α-cristobalite SiO2(101) with 4.9 single silanols per nm², band of the O-H stretch of OH bonded to Hf (one mode per cell) at the reacting site after the step Hf-O-H* + Zr(NMe2)4 → Hf-O-Zr(NMe2)3* + HNMe2 (earlier: HfCl4 binds at O-H and loses Cl as HCl, then H2O replaces the grafted group's Cl with OH, releasing HCl (three times)), 1.6 nm² cell
functional: r2SCAN+rVV10
remark: the product may have lower forms
average interatomic distance in the bonds that stretch: 0.958 angstrom
Cartesian harmonic force constant k coupling the two atoms along their bond: 51.3 eV/Å²